Calculations on a random alloy of Ni1.25Mg0.75V2O7 in P21/c with r2SCAN+U yield an interaction parameter Ω of 0.001 eV per shared site and a net magnetic spin moment μ_spin of 0.00 μB per atom.